Calculated properties

PbSrHf2O6 (P4/mmm); PBE0@PBE; theoretical smallest direct gap 5.356 eV
orthorhombic Ba3HfTi2O9 (#25); PBE0; theoretical smallest direct gap 4.702 eV